Computed values

DFT-r2SCAN run on U3Pd20Si6 (space group Fm-3m) finished: average net Bader charge per U atom = 1.72 e, average net Bader charge per Pd atom = -0.51 e, average net Bader charge per Si atom = 0.82 e
DFT-r2SCAN run on Ca5Pd4Pt (space group P4/mmm) finished: average net Bader charge per Ca atom = 1.34 e, average net Bader charge per Pd atom = -1.30 e, average net Bader charge per Pt atom = -1.49 e